ordered W0.75Mo0.25S2 (P-6m2) (uniaxially strained by -1.2% along [0001]) was studied in PBE+D3(BJ), where its unit cell dimension a equals 3.155 Å, its c-axis length equals 23.94 Å, its mass per unit volume equals 7.275 g/cm³, its mean nearest-neighbour distance equals 2.404 Å, its shortest W–neighbor distance in the first coordination shell equals 2.406 Å and its longest W–X distance (X = first-shell neighbor) equals 2.406 Å.

Within DFT-PBEsol, Al2NiRh (P4/mmm) is found to have a lowest optical-branch frequency at the BZ center (negative for an imaginary mode) of 154.4 1/cm.

Within rVV10, PbTe2Zn (P6_3mc) is found to have an enthalpy of formation of -0.31 eV atom⁻¹.

Within LAK, a 2D sheet of ordered MoS0.5Se1.5 (uniaxial ε = +3% along the shortest lattice translation) (remark: doubtful) is found to have a valence band maximum below the vacuum level of 5.48 eV.

Within PET-OMat-S (machine-learned potential), B2FeNi3 (Fmm2) is found to have an incompressibility of 246 GPa.

A 2D sheet of BiSbSnTe4 was studied in DFT-PBEsol, where its conduction band minimum below the vacuum level equals 4.37 eV.

Within AM05, HfMoN2 (P-6m2) (15 GPa) is found to have an electronic DOS in a window of about ±0.2 eV centered on the Fermi energy of 0.277 states/eV per atom and an average Fermi velocity of 2.617 10⁵ m/s.

MgSSeZn (P3m1) (under biaxial strain of +1.2% in the (0001) plane) was studied in DFT-PBEsol, where its unit cell dimension a equals 4.050 Å, its c-axis length equals 6.433 Å, its mass per unit volume equals 3.647 g/cm³, its mean nearest-neighbour distance equals 2.393 Å, its shortest Se–neighbor distance in the first coordination shell equals 2.470 Å and its longest Se–X distance (X = first-shell neighbor) equals 2.595 Å.

BF4Rb (Cmcm) was studied in DFT-PBEsol, where its θD from the mean sound velocity equals 184.7 K.

ordered Sn0.125Si0.375Ge0.5 (Amm2) was studied in DFT-PBE (remark: doubtful: the gap is so narrow that the bands may be crossed or inverted), where its theoretical smallest direct gap equals 0.074 eV.

NiO6P2 (P-31m) was studied in DFT (LDA) (remark: not the ground state), where its volume per atom equals 8.2 Å^3/atom.

Li4FeNi3O8 (R-3m) was studied in PBE+U, where its unit cell dimension a equals 5.835 Å and its c-axis length equals 14.47 Å.

SnGe (Pm) was studied in DFT-PBEsol, where its electronic DOS in a window of about ±0.4 eV centered on the Fermi energy equals 0.086 states/eV per atom.

Within DFT-PBEsol, AgAu2In (F-43m) is found to have a mass per unit volume of 14.32 g/cm³, a mean nearest-neighbour distance of 2.853 Å, a unit cell dimension a of 6.589 Å and an average distance from the Au site to its 8 nearest neighbors of 2.853 Å.

fluorite-type PtSn2 (Fm-3m) was studied in DFT (LDA), where its electronic DOS in a window of about ±0.2 eV centered on the Fermi energy equals 0.370 states/eV per atom and its average Fermi velocity equals 9.001 10⁵ m/s.

AlO4Ta (P-4m2) was studied in GW (G₀W₀@PBE), where its theoretical smallest direct gap equals 4.417 eV.

AlB3P4 (P-43m) was studied in DFT-PBEsol, where its lowest optical-branch frequency at the BZ center (negative for an imaginary mode) equals 208.7 1/cm.

Within PET-OMat-S (machine-learned potential), FeNiO5Ti (Amm2) is found to have a lowest optical-branch frequency at the BZ center (negative for an imaginary mode) of 104.1 1/cm.

CoPd (P4/mmm) (ferromagnetic (001) planes stacked antiferromagnetically) was studied in DFT-PBEsol (remark: doubtful: it includes the strain energy of another functional's geometry), where its relative energy (reference: run with ferromagnetic initial moments) equals 65.63 meV per Co atom.

MoP2Re (P-3m1) (same cell size and shape as MoHfP2) was studied in SCAN, where its electronic DOS in a window of about ±0.2 eV centered on the Fermi energy equals 0.559 states/eV per atom.

Within SCAN, Ti2TaC2N (I4mm) is found to have an electronic DOS in a window of about ±0.2 eV centered on the Fermi energy of 0.325 states/eV per atom.

Within PET-MAD-S 1.6+D3(BJ) (machine-learned potential), BiClCuSb (P3m1) is found to have a lowest optical-branch frequency at the BZ center (negative for an imaginary mode) of 41.90 1/cm.

Within DFT (r2SCAN), GePdPtSi (Pm) (under biaxial strain of +3% in the (010) plane) is found to have a theoretical bandgap energy of 0.00 eV.

Within DFT-PBE, ordered HgSe0.5Te0.5 (R-3m) (1 GPa) is found to have a volume change of -1.846 %.